First-principles data

formula	space group	case	method	remark	Ea for diffusion at constant cv [eV]
orthorhombic ZrSi2 (zirconium disilicide)	Cmcm	Li diffusing by the vacancy mechanism, on Si's site, paired with a vacancy of Si, axes c < a < b	RPBE on r²SCAN geometries	the same calculation in r2SCAN missed its lab check	1.27
cubic NbC (niobium carbide)	Fm-3m	Rh diffusing by the vacancy mechanism, on Nb's site, paired with a vacancy of Nb	PBEsol on r²SCAN geometries	the same calculation in r2SCAN missed its lab check; the ideal crystal is unstable in this method	4.36
hexagonal MoC (molybdenum monocarbide)	P-6m2	Ni diffusing by the vacancy mechanism, on Mo's site, paired with a vacancy of Mo	optB86b-vdW on r²SCAN geometries	the same calculation in r2SCAN missed its lab check	2.45
tetragonal WSi2 (tungsten disilicide)	I4/mmm	Ge diffusing by the vacancy mechanism, on Si's site, paired with a vacancy of Si	PBEsol on r²SCAN geometries	the same calculation in r2SCAN missed its lab check; may not be converged with the cell's size	0.62
orthorhombic TiSi (titanium monosilicide)	Pnma	Mn diffusing by the vacancy mechanism, on Ti's site, paired with a vacancy of Ti, axes b < c < a	PBEsol on r²SCAN geometries	the same calculation in r2SCAN missed its lab check	2.93
trigonal Ta2N (ditantalum nitride)	P-31m	Zn diffusing by the vacancy mechanism, on Ta's site, paired with a vacancy of Ta	DFT (r2SCAN)	this method missed its lab check	3.38
tetragonal Al3Ru2	I4/mmm	Zn diffusing by the vacancy mechanism, on Ru's site, paired with a vacancy of Ru	PBEsol on r²SCAN geometries	the same calculation in r2SCAN missed its lab check; an upper bound	2.93
orthorhombic Ni2Si (dinickel silicide)	Pnma	Ga diffusing by the vacancy mechanism, on Ni's site, paired with a vacancy of Ni, axes b < a < c	RPBE on r²SCAN geometries	the same calculation in r2SCAN missed its lab check	0.80
hexagonal WC (tungsten carbide)	P-6m2	In diffusing by the vacancy mechanism, on C's site, paired with a vacancy of C	PBEsol on r²SCAN geometries	the same calculation in r2SCAN missed its lab check; an upper bound	2.65
cubic HfC (hafnium carbide)	Fm-3m	Ag diffusing by the vacancy mechanism, on Hf's site, paired with a vacancy of Hf	RPBE on r²SCAN geometries	the same calculation in r2SCAN missed its lab check; an upper bound; a lower path may be missing	3.16
NbSi2	P6222	Rh migration by the vacancy mechanism, on Si's site, paired with a vacancy of Si	RPBE on r²SCAN geometries	the same calculation in r2SCAN missed its lab check	0.46
hexagonal TaB2 (tantalum diboride)	P6/mmm	Ag diffusing by the vacancy mechanism, on Ta's site, paired with a vacancy of Ta	optB86b-vdW on r²SCAN geometries	the same calculation in r2SCAN missed its lab check; an upper bound	5.44
tetragonal NbAl3 (niobium trialuminide)	I4/mmm	In diffusing by the vacancy mechanism, on Al's site, paired with a vacancy of Al	PBEsol on r²SCAN geometries	the same calculation in r2SCAN missed its lab check	0.72
tetragonal Ti2CN	I41/amd	Cd–vacancy pair moving on the Ti sublattice, an ordered alloy	RPBE on r²SCAN geometries	the same calculation in r2SCAN missed its lab check	3.84
hexagonal ZrB2 (zirconium diboride)	P6/mmm	Ta diffusing by the vacancy mechanism, on Zr's site, paired with a vacancy of Zr	RPBE on r²SCAN geometries	the same calculation in r2SCAN missed its lab check; may not be converged with the cell's size	6.38
hexagonal TaN (tantalum nitride)	P-6m2	Ge diffusing by the vacancy mechanism, on N's site, paired with a vacancy of N	DFT (r2SCAN)	this method missed its lab check; may not be converged with the cell's size	4.19
IrO2	P42/mnm	Zn migration by the vacancy mechanism, on Ir's site, paired with a vacancy of Ir	PBEsol on r²SCAN geometries	the same calculation in r2SCAN missed its lab check; a structure wasn't relaxed in its final electronic state	4.12
orthorhombic RhSi (rhodium silicide)	Pnma	K diffusing by the vacancy mechanism, on Si's site, paired with a vacancy of Si, axes b < a < c	RPBE on r²SCAN geometries	the same calculation in r2SCAN missed its lab check	0.48
cubic AuAl2 (purple plague)	Fm-3m	Ga diffusing by the vacancy mechanism, on Al's site, paired with a vacancy of Al	PBEsol on r²SCAN geometries	the same calculation in r2SCAN missed its lab check	0.89
hexagonal NbB2 (niobium diboride)	P6/mmm	W diffusing by the vacancy mechanism, on Nb's site, paired with a vacancy of Nb	DFT (r2SCAN)	this method missed its lab check; the ideal crystal is unstable in this method	5.50
hexagonal VN (vanadium nitride)	P-6m2	Pt diffusing by the vacancy mechanism, on V's site, paired with a vacancy of V	PBEsol on r²SCAN geometries	the same calculation in r2SCAN missed its lab check; a structure wasn't relaxed in its final electronic state	2.24
orthorhombic TiSi2 (titanium disilicide)	Cmcm	Ca diffusing by the vacancy mechanism, on Si's site, paired with a vacancy of Si, axes a < c < b	optB86b-vdW on r²SCAN geometries	the same calculation in r2SCAN missed its lab check	0.34
cubic TiN (titanium nitride)	Fm-3m	Rh diffusing by the vacancy mechanism, on N's site, paired with a vacancy of N	PBEsol on r²SCAN geometries	the same calculation in r2SCAN missed its lab check	3.30
trigonal Al3Ni2	P-3m1	Ag diffusing by the vacancy mechanism, on Ni's site, paired with a vacancy of Ni	RPBE on r²SCAN geometries	the same calculation in r2SCAN missed its lab check; the whole cell distorts, so it may depend on the cell's size; an upper bound	2.40
cubic RhAl (rhodium aluminide)	Pm-3m	Ti diffusing by the vacancy mechanism, on Rh's site, paired with a vacancy of Rh	DFT (r2SCAN)	this method missed its lab check; an upper bound	3.51